DFT results

| crystal | system | method | remark | result |
|---|---|---|---|---|
| Ruddlesden-Popper-type Sr3Ti2O7 | (001) film clamped to the lattice of LaNiO3, space group Ccce, the ideal Ruddlesden-Popper cell's axes a ≤ b, single domain at 0 K and fixed strain | r2SCAN+rVV10 with PBEsol's Born charges and ε∞ | this method missed its lab check | ⟨εs⟩ 52.1; static k value in the film thickness direction 35.1; εa(0) 60.6; static dielectric tensor component εbb 60.6; static dielectric constant along c 35.1 |
| rutile-structured TiO2 with Ti-site co-substitution of 4 Sc and 4 Ta per 8-f.u. supercell | stress-free P-421m cell, most stable ordering found, in the frame of the ideal rutile cell with a ≤ b | GGA-PBEsol | the same calculation in r2SCAN+rVV10 missed its lab check; undoped rutile TiO2 comes out much too soft | soft-mode frequency ωs in the a direction 179 1/cm; frequency of the b-polarised soft phonon 179 1/cm; frequency of the soft mode polarized along c 281 1/cm; soft-mode share of the a-axis lattice permittivity 0.26; relative contribution of the soft mode to the lattice dielectric constant along b 0.26; soft-mode fraction of the ionic dielectric constant along c 0.96 |
| P63mc GaN containing 2.7×10²¹ cm⁻³ of Mg_Ga substitutional defects (6.25% of Ga sites) | periodic dopants in charge state q = 0, undoped lattice parameters from r2SCAN, w/o SOC | TASK on r2SCAN geometries | not checked against measurements; the mass is rough, as the band is strongly mixed | doped-to-undoped band velocity ratio at the Fermi surface, corrected for supercell band folding 0.80 |
| InGaZnO4 in the amorphous state | Ga atom (neighbours O at 1.81, 1.84, 1.86 and 1.91 Å; nearest metal Zn at 3.10 Å; 2.97 Å from the defect) at interstitial H (charge 0; as H on metal; nearest metals Zn at 1.6 Å, In at 2.0 Å, Zn at 2.5 Å, Zn at 2.7 Å and Ga at 3.0 Å) | LAK on r2SCAN geometries | a learned potential made the glass; the structure isn't a minimum in HSE06; the isotropic part lacks core polarization; this form is never the stable one in HSE06 | Fermi contact term of the ⁶⁹Ga nucleus -28.0 MHz; principal ⁶⁹Ga hyperfine coupling constant of smallest magnitude -26.9 MHz; ⁶⁹Ga hyperfine tensor eigenvalue of second-largest magnitude -28.0 MHz; largest-magnitude ⁶⁹Ga A-tensor principal component -29.1 MHz |
| tetragonal polymorph of ZrO2 (P42/nmc) | εxx = εyy = -3% referred to the polar phase's (001) plane, this phase's own lowest-energy orientation | r²SCAN | the same calculation in r2SCAN+rVV10 missed its lab check | ΔE relative to the polar Pca2_1 film -7.3 meV per formula unit |
| intact O2 molecule in the interstitial space of amorphous In–Ga–Zn oxide (In/Ga/Zn = 1/3/6) | located by a void, where at net charge 0 it sits as triplet molecular O2, one end forming a 2.32 Å Zn–O bond and the other O free of metal bonds, electron chemical potential at the CBM, referred to gaseous O2 | DD-PBE0 | a learned potential made the glass; not checked against measurements, and a related check on crystals missed; without dispersion; one site in one model | formation energy in charge state 0 1.07 eV; formation energy in charge state -1 -0.58 eV |
| Zn on In's site with added H near the interface of amorphous Al2O3 on bixbyite In2O3(001) | 3.9 Å into the bixbyite In2O3 from interface 1 | r²SCAN | one site in one model; shallow levels aren't counted | q (stable for all EF in the bixbyite In2O3 gap) 0.00 e |
| a-Si3N4 surface bearing 4.3 NH2 groups and 4.3 NH groups per nm² | reaction N-H* + Ru(EtCp)2 → N-Ru(EtCp)* + EtCpH (Ru(EtCp)2 = bis(ethylcyclopentadienyl)ruthenium) at a full inhibitor layer of hexafluoroacetylacetone (enol) (bound by Hhfac + NH2* → C5HO2F6* + NH3; 1.7 per nm²), 1.16 nm² supercell, gas pressure 10 Pa | transition-state theory on r2SCAN+rVV10 | not checked against measurements; its edge-sharing tetrahedra may be unusually reactive; one patch of a glass that a learned potential made; the slab has a lower form; with estimated vibrations | log10(net TOF / s⁻¹) at 150 °C, without competing reactions -35.9; log10(net TOF / s⁻¹) at 250 °C, without competing reactions -28.3; log10(net TOF / s⁻¹) at 350 °C, without competing reactions -23.2 |